Simulation summary

bare Rh(111), surface Rh atom (bonded to 9 Rh, and to O of the adsorbate; 0.1 Å above the adsorbate-free surface's top heavy atom; one of 6 alike) beside the adsorbed product of the step O2 → O* + O* (O2 dissociates at its O-O bond), coverage 1.01 per nm² | r2SCAN+rVV10 (remark: the product may have lower forms) | lower end of the Rh–Rh bond-length range: 2.61 Å | d_max(Rh–Rh): 2.74 Å | surface–adsorbate Rh–O bond length: 1.98 Å